Gd1 O3 Sc1 (P6$_{3}$/mmc) was studied in r2SCAN, where its bulk modulus B equals 161 GPa. Sb2 Sc1 Zr2 (P4/mbm) was studied in r2SCAN, where its bulk modulus B equals 100 GPa. Within r²SCAN+rVV10, Al2SbAs (P-4m2) is found to have a bulk modulus B of 66 GPa. Within r2SCAN, Sr4Zn3Ge (Pmm2) is found to have a bulk modulus B of 29 GPa.